Computed values

a mean-field microkinetic model on r²SCAN+rVV10//rev-vdW-DF2 (worse than guessing on published processes) run on deposition of iridium on Ir(111) by thermal ALD cycles of cyclopentadienyl(1,5-cyclooctadiene)iridium/O3/H2, doses: 10 Pa for 2 s then 100 Pa for 10 s then 100 Pa for 10 s, with 5 s purges, cod: 1,5-cyclooctadiene (remark: this model missed its lab check; the model has no sink for the precursor's carbon, so any that stays limits growth; no growth of Ir; that may be false, as this functional puts deposition too far uphill) finished: net Ir growth per cycle at 100 °C = 0.00 atoms/nm², net Ir growth per cycle at 200 °C = 0.00 atoms/nm², net Ir growth per cycle at 300 °C = 0.15 atoms/nm²